Q: What does r2SCAN give for Cs2MnTe2 in Ibam, #72?
A: The density ρ is 4.32 g/cm3, the formation energy with respect to competing phases is -37 meV/atom and the cohesive energy (E_coh) is 2.96 eV atom⁻¹.

Task: estimate the r²SCAN+rVV10 result for PbAl2Te4 in Cccm.
Answer: volume per atom 32.1 Å³/atom

Task: estimate the r2SCAN result for LuPdSn in P-62m, #189.
Answer: net magnetization 0.00 μB per atom

Q: What does r²SCAN+rVV10 give for Rb2LiGdCl6 in Fm-3m, #225?
A: The volume per atom is 27.4 Å³/atom.